DFT results

formula	symmetry	system	theory	remark	result	measured
Gd2S3-type yttria	#62	(001) facet, 6.4 Å film	HSE	-	surface energy per unit area 1.37 J/m^2	Y2O3 (cubic, Ia-3): mean surface energy = 1.66 J/m² (surface enthalpy)
WSnO4	P213	In substituting for Sn, 1 in 4	WC	doubtful: it includes the strain energy of another functional's geometry	substitution energy 1.04 eV	-
Bi4Sb2S2Te7	-	nanosheet	GGA-PBEsol	-	calculated widest band gap in the vicinity of the Fermi level 0.738 eV; calculated HOMO-LUMO gap 0.738 eV	-
monoclinic Ca5ZnO6	#12	-	GGA-PBEsol	-	vt (polycrystal) 4.157 km s⁻¹; θD from elastic constants 587.5 K	-
BeAg2SiTeSe3	P1	-	HLE17	-	optical absorption threshold at 10 per micron 2.679 eV; reflectance at 589 nm 23.40 %; real refractive index (589 nm) 2.873; extinction coefficient at 589 nm 0.036; real refractive index (193 nm) 1.993; extinction coefficient at 193 nm 1.712	-
hexagonal Mg3Ir2PdIn3	#189	(10-10) facet, 6.6 Å film	r2SCAN+SOC	-	electronic density of states near the Fermi level (within about 0.2 eV) 0.463 states/eV per atom	-
monoclinic NaAsS2	#15	(001) facet, 5.5 Å film	r²SCAN	-	electron affinity χ 3.97 eV	-
orthorhombic CaAuZn2	#63	-	GGA-PBEsol	-	θD from elastic constants 216.1 K	-
PtAg2Cu3	Pmmm	(110) surface, 8.8 Å film	SevenNet-0 (machine-learned potential)	-	surface energy per unit area 1.03 J/m^2	-
SrAgCu	-	(11-20) thin film, about 11 Å thick, with Cd for the outermost Ag	r²SCAN	doubtful	electronic density of states near the Fermi level (within about 0.2 eV) 0.434 states/eV per atom	-
orthorhombic In2Al	#70	(010) facet, 9.7 Å film	r²SCAN	-	average nearest-neighbor distance 2.888 angstrom; slab thickness between the outermost nuclei 7.872 angstrom; minimum nearest-neighbour distance 2.708 angstrom	-
Sr4Sb2O	I4mm	(100) surface, 12.3 Å film	MS2	doubtful	E_vac − EF 2.93 eV	-
hexagonal AuInBi	#186	(11-20) facet, 9.0 Å film	HSE12s	doubtful: it includes the strain energy of another functional's geometry	surface energy per unit area 0.29 J/m^2	-
VPO5 (vanadium oxyphosphate)	-	nanosheet	LDA	-	electron affinity χ 6.38 eV	-
orthorhombic ErSeI	#59	-	rVV10	not the ground state	lattice constant a 4.223 angstrom; lattice parameter b 5.671 angstrom; cell parameter along the c axis 8.671 angstrom; crystallographic density Dx 5.968 g/cm^3; average nearest-neighbor distance 2.917 angstrom; mean spacing of neighbouring layers 8.671 angstrom	-
trigonal RbScS2O8	#147	H_i^{×}, 36-atom cell, from the pure elements	r2SCAN+rVV10	-	defect formation energy 2.26 eV	-
Pd2Au3AgIn3	P-62m	neutral In-on-Au antisite, 27-atom cell	GAM	-	electronic density of states near the Fermi level (within about 0.4 eV) 0.311 states/eV per atom	-
cubic IrRhZnGa	#216	-	PET-OMat-S (machine-learned potential)	-	formation enthalpy -0.47 eV atom⁻¹	-
Ca6PdSb2	P-62m	P substituting for Sb, 1 in 6	rMS-RPBEl	doubtful: it includes the strain energy of another functional's geometry	substitution energy 0.13 eV	-
AlB2-type ZrB2	P6/mmm	Ir substituting for Zr, 1 in 8	r²SCAN	-	substitution energy 5.15 eV	-
PdSe2	Pa-3	Sn substituting for Pd, 1 in 8	optB88-vdW	doubtful: it includes the strain energy of another functional's geometry	substitution energy 0.55 eV	-
Co4NiAg3	Cmmm	-	GGA-PBEsol	doubtful: the cell and its end members may not have kept one structure	E_mix (ref. Ni5Ag3 and Co5Ag3, both Cmmm) 19.92 meV per atom	-
Sr5Se4Te	I4/m	(001) surface, 6.3 Å film	HSE	-	calculated smallest direct gap 3.275 eV	-
TaRuCo2	I4/mmm	-	HISS	-	electronic density of states near the Fermi level (within about 0.4 eV) 0.517 states/eV per atom	-